{"compound": "theophrastite (H2NiO2)", "system": "+0.75% (0001) biaxial strain", "method": "vdW-DF-C09", "min. optical phonon freq. at Γ (imag. as negative) [1/cm]": 330.5}